crystal & space group & case & method & defect formation energy at mid-gap under the most favorable growth conditions [eV] \\
\hline
ScMoB4 & Pbam & hydrogen interstitial (H_i) & the study of a defect (r2SCAN+rVV10, against HSE06's band edges) & 1.65 \\